Calculations on the (11-20) surface of Cr2RhN (space group R3m) (8.0 Å film) with SCAN+rVV10 yield a DOS within ~0.2 eV of EF of 0.949 states/eV per atom.
With r²SCAN+SOC, we obtain for SrMg2Rh (space group Cmcm, No. 63) a DOS within ~0.2 eV of EF of 0.473 states/eV per atom.
With DFT (r2SCAN), we obtain for the (110) surface of Mo2C (space group Pbcn) (7.4 Å film) a DOS within ~0.2 eV of EF of 0.672 states/eV per atom.
With DFT (r2SCAN), we obtain for a (100) film of VPd2 (about 12 Å thick, with Ni for the outermost Pd) a DOS within ~0.2 eV of EF of 0.939 states/eV per atom.
With hybrid DFT (HSE06), we obtain for the (11-20) surface of Ba6Pd2Zn (space group P-31m) (7.9 Å film) a DOS within ~0.2 eV of EF of 0.686 states/eV per atom.
Calculations on a (100) film of ZrPd2Al5 (about 10 Å thick (on the ordered crystal's own axes)) with HISS yield a DOS within ~0.2 eV of EF of 0.255 states/eV per atom.
With hybrid DFT (HSE06), we obtain for the (10-10) surface plane of Sc4Au3Sn (space group R-3m, No. 166) (thickness t = 5.6 Å) a DOS within ~0.2 eV of EF of 0.368 states/eV per atom.
Calculations on the (100) surface plane of Nb2NiGe2 (space group C2/m, No. 12) (thickness t = 17.1 Å) with hybrid DFT (HSE06) yield a DOS within ~0.2 eV of EF of 0.311 states/eV per atom.
With r²SCAN+rVV10, we obtain for the (10-10) surface plane of YSc3Ni4 (space group R-3m, No. 166) (thickness t = 3.8 Å) a DOS within ~0.2 eV of EF of 0.763 states/eV per atom.
With hybrid DFT (HSE06), we obtain for a (110) thin film of MnNi3Ga (thickness t ≈ 8 Å (ordered-cell indices)) a DOS within ~0.2 eV of EF of 0.300 states/eV per atom, a spin polarization ratio near the Fermi energy of -9.12 % and a largest local spin magnetic moment μ_spin of 4.137 μB.
With hybrid DFT (HSE06), we obtain for NbMnRuIr (space group F-43m, No. 216) a DOS within ~0.2 eV of EF of 0.109 states/eV per atom, a spin polarization ratio near the Fermi energy of -14.91 % and a largest local spin magnetic moment μ_spin of 4.257 μB.
Calculations on the (11-20) surface plane of SrPd2In (space group P6_3/mmc, No. 194) (thickness t = 9.2 Å) with optB88-vdW (remark: doubtful) yield a DOS within ~0.2 eV of EF of 0.407 states/eV per atom.
Calculations on the (010) surface plane of Rh3GeBi2 (space group Cmc2_1, No. 36) (thickness t = 10.1 Å) with DFT-PBEsol (remark: doubtful: the cell, or its vacuum, may be too small for this result) yield a DOS within ~0.2 eV of EF of 0.542 states/eV per atom.
With MGGAC, we obtain for an isolated sheet of ZrMoS2Te2 (space group Cm, No. 8) (layer number N = 1) a DOS within ~0.2 eV of EF of 0.715 states/eV per atom.
Calculations on the (11-20) surface plane of AsTe2 (space group P-3m1, No. 164) (thickness t = 14.5 Å) with hybrid DFT (HSE06) yield a DOS within ~0.2 eV of EF of 0.439 states/eV per atom.
Calculations on the (11-20) surface plane of YScAu2Ga2 (space group P-3m1, No. 164) (thickness t = 8.8 Å) with mBEEF yield a DOS within ~0.2 eV of EF of 0.500 states/eV per atom.
With DFT (LDA), we obtain for IrRhPd (space group P-3m1) a DOS within ~0.2 eV of EF of 1.296 states/eV per atom.
Calculations on the (10-10) surface plane of Sc3Pt3CuGe2 (space group P-62m, No. 189) (thickness t = 17.0 Å) with DFT-PBEsol yield a DOS within ~0.2 eV of EF of 0.580 states/eV per atom.
Calculations on the (110) surface plane of Ag4Cu (space group Pmmm, No. 47) (thickness t = 6.8 Å) with r²SCAN+SOC (remark: doubtful) yield a DOS within ~0.2 eV of EF of 0.339 states/eV per atom.
With DFT-PBEsol, we obtain for a (010) thin film of MgIn3Sn2 (thickness t ≈ 14 Å (ordered-cell indices)) (remark: doubtful) a DOS within ~0.2 eV of EF of 0.517 states/eV per atom.
Calculations on the (010) surface plane of Pd6Ag5Bi (space group Cmmm, No. 65) (thickness t = 12.5 Å) with optB88-vdW yield a DOS within ~0.2 eV of EF of 0.280 states/eV per atom.
Calculations on the (110) surface plane of Ta5W4Pt (space group P4/mmm, No. 123) (thickness t = 4.6 Å) with DFT-PBEsol yield a DOS within ~0.2 eV of EF of 1.107 states/eV per atom.
Calculations on the (100) surface plane of MnFe7 (space group Cmmm, No. 65) (thickness t = 4.2 Å) with DFT (r2SCAN) yield a DOS within ~0.2 eV of EF of 0.761 states/eV per atom, a spin polarization ratio near the Fermi energy of -52.20 % and a largest local spin magnetic moment μ_spin of 4.267 μB.
Calculations on the (010) surface plane of PdIn2 (space group Fddd, No. 70) (thickness t = 9.8 Å) with BEEF-vdW yield a DOS within ~0.2 eV of EF of 0.374 states/eV per atom.